* OH-covered wurtzite ZnO(0001) with 5.6 bridging OH groups per nm², reaction O-H* + Hf(NMe2)4 → O-Hf(NMe2)3* + HNMe2 (first ligand exchange), surface supercell of 1.08 nm²: r2SCAN+rVV10 (remark: not checked against measurements; the polar slab has an unscreened field) energy of reaction from isolated reactants to isolated products, at the best site identified -3.19 eV
* dissociation of Rh(cyclo[C(CH₂)CHCHCHCH])(CHD)* into Rh(CHD)* and cyclo[C(CH₂)CHCHCHCH]* on the Rh(100) surface, chd: 1,3-cyclohexadiene: rev-vdW-DF2 (remark: this method puts whole depositions too far uphill; an adsorbate's ring lies on the surface, and has nearly left its metal) ΔE of reaction with adsorbates at infinite separation -0.13 eV